Compound & Space group & Theory & Result \\
\hline
VAl$_{2}$MnS$_{5}$ & P2/m & DFT-r2SCAN & density 2.98 g/cm³; energy above competing phases 45 meV/atom; cohesive energy 4.53 eV/atom \\
CrTeI & F$\bar{4}$3m & r²SCAN+rVV10 & net moment 0.0 μB per atom \\